Computed values

Crystal, Space group, System, Functional, Remark, Result
RuWTa₄, -, "(110) surface slab, about 9 Å thick, with Os for the outermost Ru", DFT (r2SCAN), -, work function 4.65 eV
half-Heusler RhTiSb, -, "scandium substituting for titanium, 1 in 8", DFT (r2SCAN), -, lattice constant a 6.128 Å; mean distance from the doped site to its 4 nearest neighbours 2.717 Å; change in volume per atom 1.148 %
(010)-oriented V₂Sc₂O₇ surface, C2/m, 13.3 Å film, DFT (LDA), doubtful: it includes the strain energy of another functional's geometry, surface energy 1.53 J/m²
BaAg2SiSTe3, P1, -, DSH, -, calculated widest gap near the Fermi level 1.424 eV; calculated gap between filled and empty levels 1.424 eV
InAl2P2Sb, P3m1, "(11-20) surface, 4.1 Å film", HSE12, doubtful: this k-mesh is coarse for a metal, ionization energy 6.10 eV
(010)-oriented IrY₃ surface, Pnma, 9.2 Å film, DFT (PBEsol), -, surface energy 1.07 J/m²
Mo3Ir, Pm-3n, "Zn substituting for Ir, 1 in 8", DFT (r2SCAN), -, density of states within about 0.4 eV of the Fermi level 0.969 states/eV per atom
HgPbK₂Cl₆, R3, "barium substituting for potassium (site 2 of 2), 1 in 6", r²SCAN+rVV10, -, calculated widest gap near the Fermi level 1.474 eV; calculated gap between filled and empty levels 0.483 eV
(101)-oriented FePdOTe surface, P4/nmm, 3.5 Å film, PBEsol+SOC, "doubtful: the cells may differ in a second way, such as a distortion that only some of them made, so their differences needn't come from the stated change", surface energy 0.61 J/m²
BaCaAsF, P4/nmm, "(100) surface, 9.4 Å film", DFT (r2SCAN), -, ionization energy 3.01 eV
Pd₃PtSe₈, C2/m, "neutral selenium interstitial, 36-atom cell", OFR2, -, density of states within about 0.4 eV of the Fermi level 0.397 states/eV per atom
Hf7TiC8, P4/mmm, "P substituting for C (site 1 of 4), 1 in 16", DFT (r2SCAN), -, substitution energy 0.77 eV
(100)-oriented Co₃Mo surface, Pmmn, 4.0 Å film, optB88-vdW, -, density of states within about 0.2 eV of the Fermi level 1.190 states/eV per atom; spin polarisation near the Fermi level -39.21 %; largest spin moment on one atom 0.994 μB
RhGaV₆, Pm3̄, -, MS-PBEl, -, density of states within about 0.4 eV of the Fermi level 1.013 states/eV per atom
(101̄0)-oriented In₂Pd₄Ti₃ surface, P3̄m1, 15.4 Å film, hybrid DFT (HSE06), -, calculated band gap 0.00 eV
ordered Hf₀.₅Zr₀.₂₅Ti₀.₂₅Se₂, P2/m, "nanosheet, 2 layers", r²SCAN+D3(BJ), -, calculated band gap 0.38 eV
(112̄0)-oriented ZnCu₂PdY₄ surface, R3̄m, 12.2 Å film, SOGGA, doubtful: it includes the strain energy of another functional's geometry, surface energy 1.26 J/m²
Fe3GaAl2, P4/mmm, "(110) surface, 8.1 Å film", DFT (r2SCAN), doubtful, work function 4.65 eV
NiCoY₂B₂N₂, P4̄m2, -, optB86b-vdW, -, density of states within about 0.4 eV of the Fermi level 0.324 states/eV per atom
ZrHf₇C₃N₅, P3m1, -, PET-MAD-S 1.6 (machine-learned potential), -, bulk modulus 225 GPa
tristrontium dibismuthide, R3̄c, -, hybrid DFT (HSE06), -, calculated widest gap near the Fermi level 1.002 eV; calculated gap between filled and empty levels 1.002 eV
Al₂PdAgMg, P1̄, -, DFT (r2SCAN), -, density of states within about 0.4 eV of the Fermi level 0.252 states/eV per atom; energy of mixing from MgAg2Al2 and MgPd2Al2 in the C2/m structure -21.29 meV/atom
(110)-oriented PuK₂Cl₆ surface, C2/m, 11.7 Å film, DFT (r2SCAN), "doubtful: the cells may differ in a second way, such as a distortion that only some of them made, so their differences needn't come from the stated change", ionization energy 6.33 eV
YPd3Au4, I4/mmm, "(100) surface, 6.1 Å film", DFT (PBEsol), -, work function 4.72 eV